Calculated properties

| formula | space group | case | functional | electron band mass [m_e] | lab value |
|---|---|---|---|---|---|
| BaSr3Ti4O12 | I4mm | - | HSE06 with spin-orbit coupling where it matters, over all directions | 0.64 | - |
| BaGeSiO5 | Pna21 | carriers: electrons | HSE06 with spin-orbit coupling where it matters, over all directions | 0.48 | - |
| Ag₂CuO₄P | P1 | - | r²SCAN, without spin-orbit coupling, over all directions | 0.90 | - |
| AgCs₂I₃ | Pnma | - | r²SCAN+rVV10 | 0.38 | - |
| Sb2SiO5 | Cmc21 | - | r²SCAN, without spin-orbit coupling, over all directions | 0.52 | - |
| LaZr3N5 | Cmcm | carriers: electrons | HSE06 with spin-orbit coupling where it matters, over all directions | 0.47 | - |
| LiN₃Si₂ | Cmc2₁ | - | r²SCAN | 0.77 | - |
| alpha-bismuth triborate | C2 | - | r²SCAN | 0.99 | - |
| Al₂GeO₁₂Sb₂Si | Cmm2 | - | r²SCAN+rVV10 | 0.37 | - |
| alpha-quartz silica | P3₁21 | - | r²SCAN, without spin-orbit coupling, over all directions | 0.50 | SiO2 (amorphous): electron mass 0.5 m_e (film, tunnelling effective mass, thermally grown thin oxide, Fowler-Nordheim tunnelling) |
| I₄KNa₃Sr₂Te₂ | C2/m | - | r²SCAN+rVV10 | 0.74 | - |
| titanium(IV) iodate | P-1 | - | r²SCAN+rVV10, without spin-orbit coupling, over all directions | 0.87 | - |